Computed values

PBEsol ΔSCF on r2SCAN geometries predicts that a defect pair of interstitial N and Ti incorporated on the Hf sublattice (N_i–Ti_Hf) in monoclinic HfO2 (charge +3, atom: N with 3 O at 1.40 to 1.44 Å, 1 Ti at 2.29 Å and 2 Hf at 2.84 to 2.88 Å, part of the defect) (remark: such values missed their lab check) has a ΔEB(N 1s) relative to N_O (q = -1) of 9.26 eV.